Computed values

compound	space group	functional	theoretical lowest direct band-gap energy E_dir [eV]
ordered AlP0.5Sb0.5	No. 160	BEEF-vdW	0.689